Calculated properties

PET-OMAD-S (machine-learned potential) predicts that Hf4N3 [C2/m] (-1% biaxial strain in the (001) plane) has an energy relative to the unstrained cell of 3.003 meV/atom and a mean in-plane stress, positive in tension of -3.788 GPa.
PET-MAD-S 1.6 (machine-learned potential) predicts that K2NiH4 [I4/mmm, tetragonal] ([001]–[100] shear strain: +1.5%) has an energy relative to the unstrained cell of 0.070 meV/atom and a shear stress of 0.111 GPa.
r2SCAN meta-GGA gives HfSi4C4Sn [Cm, monoclinic] ((001) biaxial strain, ε_∥ = +3%, ε_⊥ = 0) an energy relative to the unstrained cell of 26.00 meV/atom and a mean in-plane stress, positive in tension of 9.479 GPa.
PET-MAD-S 1.6+D3(BJ) (machine-learned potential) predicts that AgAlTe2 [I-42d] (+3% biaxial strain in the (100) plane, other dimensions held) has an energy relative to the unstrained cell of 16.02 meV/atom and a mean in-plane stress, positive in tension of 2.691 GPa.